At the r2SCAN meta-GGA level, La3FeAlS7 [#173] (at a temperature of 300 K) shows a phonon thermal conductivity along the a axis of 0.77 W/mK, a κL along b of 0.77 W/mK and a lattice thermal conductivity along the c axis of 1.3 W/mK.

According to r2SCAN meta-GGA, AuCrS4 [#10] (at a temperature of 600 K) has a phonon thermal conductivity along the a axis of 4.8 W/mK, a κL along b of 21 W/mK and a lattice thermal conductivity along the c axis of 5.9 W/mK.

At the r2SCAN meta-GGA level, Ba2LaSbO6 [#12] (at a temperature of 300 K) shows a lattice thermal conductivity of 1.4 W/mK, a lattice contribution to thermal conductivity in the isotopically pure limit of 1.5 W/mK, a lattice thermal conductivity including grain-boundary scattering (100 nm grains) of 1.4 W/mK, a lattice contribution to the thermal diffusivity of 0.68 mm²/s, a constant-volume volumetric heat capacity ρc_v of 2.14 MJ/(m³ K) and a heat-capacity-weighted mean anharmonic linewidth relative to frequency (%) of 4.9.

At the r2SCAN meta-GGA level, Tl6TeO12 [#148] (at a temperature of 600 K) shows a lattice thermal conductivity of 1.7 W/mK, a lattice contribution to thermal conductivity in the isotopically pure limit of 1.7 W/mK, a lattice thermal conductivity including grain-boundary scattering (100 nm grains) of 1.4 W/mK, a lattice contribution to the thermal diffusivity of 0.58 mm²/s, a constant-volume volumetric heat capacity ρc_v of 2.87 MJ/(m³ K) and a heat-capacity-weighted mean anharmonic linewidth relative to frequency (%) of 7.8.

At the r2SCAN meta-GGA level, β-Al2TiO5 [Cmcm] (at 600 K) shows a phonon thermal conductivity along the a axis of 5.9 W/mK, a κL along b of 6.6 W/mK and a lattice thermal conductivity along the c axis of 6.5 W/mK.

According to r2SCAN+rVV10, YVSe4 [#2] (at a temperature of 600 K) has a phonon thermal conductivity along the a axis of 1.1 W/mK, a κL along b of 0.87 W/mK and a lattice thermal conductivity along the c axis of 0.41 W/mK.

At the r2SCAN+rVV10 level, Cu2MoSe4 [I-42m] (at 600 K) shows a lattice thermal conductivity of 2.2 W/mK, a lattice contribution to thermal conductivity in the isotopically pure limit of 2.3 W/mK, a lattice thermal conductivity including grain-boundary scattering (100 nm grains) of 1.7 W/mK, a lattice contribution to the thermal diffusivity of 1.3 mm²/s, a constant-volume volumetric heat capacity ρc_v of 1.75 MJ/(m³ K) and a heat-capacity-weighted mean anharmonic linewidth relative to frequency (%) of 3.2.

At the r2SCAN meta-GGA level, Dy(SeO3)Cl [#62] (at a temperature of 300 K) shows a phonon thermal conductivity along the a axis of 1.1 W/mK, a κL along b of 3.5 W/mK and a lattice thermal conductivity along the c axis of 1.9 W/mK.

At the r2SCAN meta-GGA level, Na6O(SO4)2 [Fm-3m] (at 300 K) shows a lattice thermal conductivity of 3.0 W/mK, a lattice contribution to thermal conductivity in the isotopically pure limit of 3.0 W/mK, a lattice thermal conductivity including grain-boundary scattering (100 nm grains) of 2.6 W/mK, a lattice contribution to the thermal diffusivity of 1.3 mm²/s, a constant-volume volumetric heat capacity ρc_v of 2.32 MJ/(m³ K) and a heat-capacity-weighted mean anharmonic linewidth relative to frequency (%) of 3.1.

According to r2SCAN meta-GGA, LiB6C [Amm2] (at 600 K) has a phonon thermal conductivity along the a axis of 23 W/mK, a κL along b of 16 W/mK and a lattice thermal conductivity along the c axis of 25 W/mK.

According to r2SCAN meta-GGA, Cu2MgSiSe3S [Cm] (at 600 K) has a lattice thermal conductivity of 2.1 W/mK, a lattice contribution to thermal conductivity in the isotopically pure limit of 2.1 W/mK, a lattice thermal conductivity including grain-boundary scattering (100 nm grains) of 1.3 W/mK, a lattice contribution to the thermal diffusivity of 1.1 mm²/s, a constant-volume volumetric heat capacity ρc_v of 1.92 MJ/(m³ K) and a heat-capacity-weighted mean anharmonic linewidth relative to frequency (%) of 6.4.

At the r2SCAN meta-GGA level, Sr3Mg2Cu2P4 [P-3m1] (at 300 K) shows a phonon thermal conductivity along the a axis of 4.7 W/mK, a κL along b of 4.7 W/mK and a lattice thermal conductivity along the c axis of 3.2 W/mK.

At the r2SCAN meta-GGA level, TiAs2O7 [#15] (at a temperature of 300 K) shows a lattice thermal conductivity of 6.6 W/mK, a lattice contribution to thermal conductivity in the isotopically pure limit of 6.6 W/mK, a lattice thermal conductivity including grain-boundary scattering (100 nm grains) of 4.5 W/mK, a lattice contribution to the thermal diffusivity of 2.9 mm²/s, a constant-volume volumetric heat capacity ρc_v of 2.32 MJ/(m³ K) and a heat-capacity-weighted mean anharmonic linewidth relative to frequency (%) of 1.7.

At the r2SCAN meta-GGA level, β-CeS2 (at a temperature of 600 K) shows a lattice thermal conductivity of 1.4 W/mK, a lattice contribution to thermal conductivity in the isotopically pure limit of 1.4 W/mK, a lattice thermal conductivity including grain-boundary scattering (100 nm grains) of 1.2 W/mK, a lattice contribution to the thermal diffusivity of 0.80 mm²/s, a constant-volume volumetric heat capacity ρc_v of 1.80 MJ/(m³ K) and a heat-capacity-weighted mean anharmonic linewidth relative to frequency (%) of 4.2.

According to r2SCAN+rVV10, SrLaAgSe3 [#62] (at a temperature of 300 K) has a phonon thermal conductivity along the a axis of 1.1 W/mK, a κL along b of 1.8 W/mK and a lattice thermal conductivity along the c axis of 0.91 W/mK.

According to r2SCAN meta-GGA, Ca2Pt3O8 [C2/m] (at 300 K) has a lattice thermal conductivity of 18 W/mK, a lattice contribution to thermal conductivity in the isotopically pure limit of 18 W/mK, a lattice thermal conductivity including grain-boundary scattering (100 nm grains) of 9.3 W/mK, a lattice contribution to the thermal diffusivity of 7.6 mm²/s, a constant-volume volumetric heat capacity ρc_v of 2.37 MJ/(m³ K) and a heat-capacity-weighted mean anharmonic linewidth relative to frequency (%) of 0.70.

According to r2SCAN+U, SrMn6O11 [#36] (at a temperature of 300 K) has a phonon thermal conductivity along the a axis of 5.0 W/mK, a κL along b of 3.0 W/mK and a lattice thermal conductivity along the c axis of 3.5 W/mK.

At the r2SCAN+rVV10 level, Mg2Al2Se4S [P-3m1] (at 600 K) shows a phonon thermal conductivity along the a axis of 3.6 W/mK and a κL along b of 3.6 W/mK.

At the r2SCAN+rVV10 level, Mg4MnTe4Se [#82] (at a temperature of 300 K) shows a phonon thermal conductivity along the a axis of 8.3 W/mK, a κL along b of 8.3 W/mK and a lattice thermal conductivity along the c axis of 7.7 W/mK.

At the r2SCAN meta-GGA level, johachidolite CaAlB3O7 (at a temperature of 300 K) shows a phonon thermal conductivity along the a axis of 9.2 W/mK, a κL along b of 11 W/mK and a lattice thermal conductivity along the c axis of 10 W/mK.

According to r2SCAN+U, Fe2GeO4 [#88] (at a temperature of 300 K) has a lattice thermal conductivity of 13 W/mK, a lattice contribution to thermal conductivity in the isotopically pure limit of 14 W/mK, a lattice thermal conductivity including grain-boundary scattering (100 nm grains) of 8.5 W/mK, a lattice contribution to the thermal diffusivity of 4.5 mm²/s, a constant-volume volumetric heat capacity ρc_v of 2.99 MJ/(m³ K) and a heat-capacity-weighted mean anharmonic linewidth relative to frequency (%) of 1.7.

At the r2SCAN+U level, Mg2FeF6 [P42/mnm] (at 600 K) shows a phonon thermal conductivity along the a axis of 4.8 W/mK, a κL along b of 4.8 W/mK and a lattice thermal conductivity along the c axis of 5.5 W/mK.

In the lab, MgTiO3 (R-3) shows a thermal conductivity of 7.53 W/(m K) (commercial dielectric ceramic grade). At the r2SCAN meta-GGA level, geikielite (MgTiO3) [R-3] (at 300 K) shows a lattice thermal conductivity of 12 W/mK, a lattice contribution to thermal conductivity in the isotopically pure limit of 12 W/mK, a lattice thermal conductivity including grain-boundary scattering (100 nm grains) of 7.6 W/mK, a lattice contribution to the thermal diffusivity of 4.1 mm²/s, a constant-volume volumetric heat capacity ρc_v of 2.95 MJ/(m³ K) and a heat-capacity-weighted mean anharmonic linewidth relative to frequency (%) of 1.8.

According to r2SCAN+U, Ba4NiO6 [#167] (at a temperature of 600 K) has a lattice thermal conductivity of 1.6 W/mK, a lattice contribution to thermal conductivity in the isotopically pure limit of 1.6 W/mK, a lattice thermal conductivity including grain-boundary scattering (100 nm grains) of 1.4 W/mK, a lattice contribution to the thermal diffusivity of 0.70 mm²/s, a constant-volume volumetric heat capacity ρc_v of 2.36 MJ/(m³ K) and a heat-capacity-weighted mean anharmonic linewidth relative to frequency (%) of 5.5.